DFT results

Calculations on GeBr2 (germanium dibromide) [No. 164] with r²SCAN+rVV10 yield a lowest optical phonon frequency of 37 cm⁻¹ and a highest zone-centre vibrational frequency including the LO shift of 216 cm⁻¹.